DFT results

| Crystal | Space group | System | Method | Remark | Result |
|---|---|---|---|---|---|
| process HF + Si(OH)₃(CH₂SiF₃) → Si(OH)₃(CH₃) + SiF₄ in the aqueous phase | - | purely implicit solvation in pure water, undissociated molecules at 1 M | PBE0-D3(BJ)/SMD//B3LYP-D4 | checked against only a few measurements; the continuum hydrates HF too weakly | ΔG_rxn at 25 °C -89.4 kJ/mol |
| diamond (carbon) | - | Al_{C}–N_{C} complex, charge -1, spin 1/2, about Cs symmetry, nucleus: C with 3 C at 1.49 to 1.50 Å, with the most spin | HSE06 | - | ¹³C isotropic hyperfine parameter a_iso 193 MHz; ¹³C anisotropic hyperfine parameter b (A∥ = a + 2b) 63.0 MHz; net spin within the atom's Voronoi cell 0.532 electrons; integrated s spin density inside the atomic PAW sphere 0.037 electrons; site-projected net spin of p character (PAW sphere) 0.343 electrons |
| Al(Me-amd) adsorbed on Al/Cu-terminated θ-CuAl2(101) | - | Me-amd: N,N'-dimethylacetamidinate | rev-vdW-DF2 | - | shortest adsorbate-to-substrate Al–Cu bond distance 2.52 Å; shortest Al(adsorbate)–Al(surface) bond length 2.73 Å; shortest adsorbate-to-substrate N–Al bond distance 1.96 Å; d(Al–N) in the adsorbate 1.92 Å; d_max(C-N) within the adsorbate 1.47 Å; C–C bond distance in the adsorbate 1.50 Å |
| zinc(II) oxide | - | Cu_{Zn}–Ga_{Zn} complex, charge +1, spin 1/2, about C1 symmetry, nucleus: O with 1 Cu at 1.91 Å and 3 Zn at 1.98 to 1.99 Å, 1.91 Å from the atom with the most spin | HSE06 | - | isotropic ¹⁷O HFCC -39.8 MHz; axial component of the ¹⁷O hyperfine tensor, (A∥ − A_iso)/2 -16.2 MHz; ¹⁷O C_Q -1.78 MHz; EFG asymmetry (V_xx − V_yy)/V_zz 0.02; net spin within the atom's Voronoi cell 0.091 electrons; integrated s spin density inside the atomic PAW sphere 0.005 electrons |
| amorphous-phase TiSi₂O₆ | - | reaction Si-O + H2O → Si-OH + H-O of one molecule with one Si-O bond, attack at the Si of one SiO4 unit, 1.61 Å bond taken as typical, leaving O shared by 2 Si with a bridging angle of 155° | r2SCAN on r2SCAN+rVV10 geometries | not checked against measurements; a learned potential made the glass; other bonds change too; the search is unsure in glasses with a metal | energy of the unreacted molecule adjacent to the bond vs. the isolated molecule and guest-free glass -0.39 eV |
| the gas-phase protolysis BBr3 + PH3 → BBr2PH2 + HBr | - | - | ωB97M-V//ωB97X-D3(BJ) | this method missed its lab check on activation energies | activation enthalpy ΔH‡ at 298 K for the singlet pathway from isolated reactants 113.4 kJ/mol |
| interstitially incorporated H close to where the SiO₂ film meets the 4H-SiC(112̄0) substrate | - | in a-SiO₂, 1.8 Å from interface 1, nearest neighbours 1 O (q = +1) and 1 O (q = -1), E_F at the top of the 4H-SiC valence band, vs. H₂ molecules | r2SCAN | one site in one model; its rebonding leaves an atom further out short of a bond; the defect moves or rebonds away from this site; its depth differs with its charge; not checked against measurements | ΔE_f, charge state +1 -2.32 eV |
| galena (lead(II) sulfide) | No. 225 | As_{S} | r2SCAN+rVV10 | - | Bader charge on As for defect charge state q = -1 -1.01 e |
| ditantalum nitride | No. 162 | V_Ta–S complex, S in V_Ta (5 Ta, 1 N nearby), displaced host N, solution energy with vacancy formation, S from H₂S, H₂ released, μ_Ta = elemental Ta | r2SCAN | not checked against measurements | solution energy without ZPE correction 2.51 eV; solution energy E_sol including zero-point energy 2.44 eV |
| amorphous multicomponent oxide with In, Ga and Zn cations in a mole ratio of 1:4:1 | - | Ga atom (bonded to 4 O; 2.54 Å from the defect) at interstitial H (charge -1; as a hydroxyl; nearest metals Ga at 2.5 Å, Ga at 2.6 Å, In at 2.8 Å, Ga at 2.8 Å and Ga at 3.6 Å) | HSE06 on r2SCAN geometries | such values missed their lab check; a learned potential made the glass; metals trap two of the electrons, and in HSE06 such forms are almost never as stable as charge +1 | C_Q(⁷¹Ga) -20.7 MHz |
| alpha-quartz germania | - | v_{Ge}, spin-polarized, total moment 0 μB at charge state -2 and 1 μB at charge state -3, not the lowest-energy structure but a metastable one at charge state -2 | r2SCAN | a lower electronic state was found; one charge is never the lowest (negative U); an unsure charge correction; one vibration describes it poorly; from an extrapolated curve; such barriers missed their lab check, and real ones can be far lower | activation barrier for capture of an electron at charge -2, Marcus model 0.55 eV |
| amorphous multicomponent oxide with In, Ga and Zn cations in a mole ratio of 2:1:2 | - | O atom (bonded to 3 In; to 3 In and 1 Ga without the defect; 3.75 Å from the defect) at interstitial H (charge +1; as a hydroxyl; nearest metals Zn at 2.5 Å, In at 2.6 Å, In at 2.7 Å, Zn at 2.9 Å and In at 3.1 Å) | r2SCAN | such values missed their lab check; a learned potential made the glass | nuclear quadrupole coupling constant C_Q of ¹⁷O 3.26 MHz; electric-field-gradient (EFG) asymmetry η 0.71 |